Simulation summary

HSE06 hybrid DFT predicts that VSnSe4 (P-3m1) (+1.5% uniaxial strain along [11-20]) has a magnetic moment of 0.17 μB per atom.
DFT (PBEsol) predicts that CoFe (Fd-3m, cubic) has a magnetic moment of 2.08 μB per atom. In experiments on CoFe (Pm-3m), the saturation moment per atom is 2.42 μB (ordered alloy).
PBE+U gives EuCo3Ni2P3 (Cmcm) a magnetic moment of 0.00 μB per atom.
DFT (PBE) gives CrF3 (chromic fluoride) (R-3c, rhombohedral) (+2.4% biaxial strain in the (0001) plane) a magnetic moment of 0.75 μB per atom.